When a full inhibitor layer of pyridine (bound by pyridine → pyridine*) on wurtzite-type CoO(0001) surface with a bridging OH coverage of 5.7 nm⁻² (model of the native oxide of Co) (1.40 nm² slab cell, inhibitor loading 2.8 molecules/nm²) is calculated with transition-state theory on r²SCAN+rVV10 (remark: this method missed its lab check on layers' densities and losses; this layer may not form), the log10 of the rate coefficient for molecular desorption in s⁻¹ at 150 °C is -3.0, the log10 of the rate coefficient for molecular desorption in s⁻¹ at 250 °C is 0.8, the log10 of the rate coefficient for molecular desorption in s⁻¹ at 350 °C is 3.3 and the log10 of the rate coefficient for molecular desorption in s⁻¹ at 450 °C is 5.2. We ran transition-state theory on HSE06-D3(BJ)//r²SCAN+rVV10 on BCl3 adsorbed on H-terminated Si0.5Ge0.5(100)-(2×1) (one H per dimer atom) (cell footprint 1.22 nm²) (remark: not checked against measurements; one random arrangement of the alloy) and found that its log10 of the rate coefficient for molecular desorption in s⁻¹ at 150 °C is 12.0, its log10 of the rate coefficient for molecular desorption in s⁻¹ at 250 °C is 12.7 and its log10 of the rate coefficient for molecular desorption in s⁻¹ at 350 °C is 13.1. When HfI4 adsorbed on a full inhibitor layer of acetylacetone (enol) (bound by Hacac → C5H7O2* + ½ H2; 2.7 per nm²) on W(110) (clean surface) (cell footprint 1.48 nm²) is calculated with transition-state theory on optB88-vdW//r²SCAN+rVV10 (remark: not checked against measurements; with estimated vibrations), the log10 of the rate coefficient for molecular desorption in s⁻¹ at 150 °C is 11.0 and the log10 of the rate coefficient for molecular desorption in s⁻¹ at 250 °C is 12.4. We ran transition-state theory on r²SCAN+rVV10 on HfCl4 adsorbed on a full inhibitor layer of butanethiol (bound by BuSH + OH* → C4H9S* + H2O; 5.6 per nm²), less one molecule per cell, on Cu2O(100) with 5.6 bridging OH per nm² (a model of copper's native oxide) (1.43 nm² cell) (remark: not checked against measurements; with estimated vibrations) and found that its log10 of the rate coefficient for molecular desorption in s⁻¹ at 150 °C is 12.9.